Crystal & Symmetry & Method & Bulk modulus [GPa] \\
\hline
B32 LiZn & - & PBEsol & 48 \\
BeZn$_{3}$S$_{4}$ & P$\bar{4}$3m, no. 215 & PET-OMAD-S (machine-learned potential) & 80 \\